Simulation summary

crystal; symmetry; case; theory; remark; result; experimental value
SrRu2IrGa4; R-3m; neutral Sr interstitial, 32-atom cell, from the pure elements; r2SCAN+SOC; doubtful: it includes the strain energy of another functional's geometry; defect formation enthalpy ΔH_f 3.68 eV; -
Ca1 Cu1 Sb1; P6_3/mmc, No. 194; -; DFT (PBEsol); doubtful: the average over energy may be far from the value at the Fermi level itself, and can even change the other way; electronic density of states near the Fermi level (within about 0.4 eV) 0.180 states/eV per atom; -
Ir2 Ti3 W1; P4/mmm, No. 123; (1 1 0)-oriented surface, film 8.8 angstroms in thickness; PET-OMat-S (machine-learned potential); -; surface energy 2.12 J m⁻²; -
Ni1 O1 S2 Sr1; Cmcm, No. 63; -; r2SCAN meta-GGA; -; formation energy from the elements -1.30 eV per atom; -
In6 Mg1 Sn2; P-3m1, No. 164; -; DFT (PBEsol); -; volume per atom 25.4 Å^3/atom; -
Ag2 Al5 Ni1; R3m, No. 160; (11-20)-oriented surface, film 4.3 angstroms in thickness; PET-OMat-S (machine-learned potential); doubtful: the cells may differ in a second way, such as a distortion that only some of them made, so their differences needn't come from the stated change; surface energy 0.98 J m⁻²; -
RuCuAl; F-43m; -; r2SCAN meta-GGA; -; formation energy from the elements 0.20 eV per atom; -
Na2TlAs; P21/m; (010) surface, 4.5 Å film; DFT (PBEsol); -; E_vac − E_CBM 2.30 eV; -
As3 Cd2 P1 Si2; C2, No. 5; -; rSCAN; -; formation energy from the elements -0.22 eV per atom; -
S4 Sn1 Ti1; P2_1/c, No. 14; (0 1 0)-oriented surface, film 9.2 angstroms in thickness; DFT-LDA; doubtful: it includes the strain energy of another functional's geometry; surface energy 0.01 J m⁻²; -
Hf1 N1 Ti1; C2/m, No. 12; (0 0 1)-oriented surface, film 14.5 angstroms in thickness; r2SCAN meta-GGA; -; electronic density of states near the Fermi level (within about 0.2 eV) 0.748 states/eV per atom; -
B2 C1 S1; I-42d, No. 122; substitutional gallium impurity at the boron site, site fraction 1/32; r2SCAN meta-GGA; -; "a 4.180 Å; lattice constant c 8.253 Å; average distance from the dopant site to its 2 nearest neighbors 1.892 Å; relative variation of the volume per atom 2.173 %"; -
Cr1 Mo1 W1; -; (100) slab, thickness ≈ 9 Å, indices referred to the ordered cell; DFT (PBEsol); -; "a 3.049 Å; b lattice parameter 9.132 Å; ⟨d_NN⟩ 2.516 Å; distance between the outermost atomic planes 7.497 Å"; -
S5 Sn2 Te3 W2; P1, No. 1; -; DFT-LDA; doubtful: it includes the strain energy of another functional's geometry; E_mix (ref. WSnTe4 and WSnS4, both Cm) 9.820 meV atom⁻¹; -
Co2 Cu3 Ni2; R-3m, No. 166; -; EAM (force field); -; volume per atom 11.4 Å^3/atom; -
Ag3 Au3 Cu1 In6 Ni2; R3, No. 146; -; DFT (PBEsol); -; "electronic density of states near the Fermi level (within about 0.4 eV) 0.405 states/eV per atom; E_mix (ref. NiAuAgIn2 and CuAuAgIn2, both P3m1) -2.485 meV atom⁻¹"; -
Au1 C1 Mn2; P6_3/mmc, No. 194; -; r2SCAN+rVV10; -; "electronic density of states near the Fermi level (within about 0.4 eV) 0.367 states/eV per atom; spin polarisation in the vicinity of the Fermi level -44.46 %; maximum spin magnetic moment on a single atom 2.821 Bohr magnetons"; -
B1 ytterbium arsenide; -; substitutional lanthanum impurity at the ytterbium site, site fraction 1/16; DFT (PBEsol); -; electronic density of states near the Fermi level (within about 0.4 eV) 4.985 states/eV per atom; -
monoclinic zirconium dioxide; P2_1/c, No. 14; substitutional molybdenum impurity at the zirconium site, site fraction 1/8; DFT (PBEsol); -; energy of substitution 5.72 eV; -
Co3 Ni3 Pd1; R3, No. 146; -; r2SCAN meta-GGA; -; "a 6.657 Å; lattice constant c 6.184 Å"; -
Ag4 Ba1 Mg6; P-6m2, No. 187; neutral missing magnesium atom (11-fold site), 33-atom supercell, referenced to the pure elements; PET-OMat-S (machine-learned potential); -; defect formation enthalpy ΔH_f 1.15 eV; -
Hf1 P2 Sc1; R-3m, No. 166; -; optPBE-vdW; -; "electronic density of states near the Fermi level (within about 0.2 eV) 0.362 states/eV per atom; Fermi-surface average of v_F 6.653 10⁵ m/s"; -
silver metaborate; I-42d, No. 122; (1 1 0)-oriented surface, film 4.9 angstroms in thickness; DFT (PBEsol); -; E_vac − E_CBM 4.03 eV; -
bismuth niobate; I4_1/a, No. 88; -; TM; -; "computed largest spacing between adjacent energy levels near the Fermi level 2.961 eV; computed E_LUMO − E_HOMO 2.961 eV"; BiNbO4 (phase not stated): band gap 3.5 eV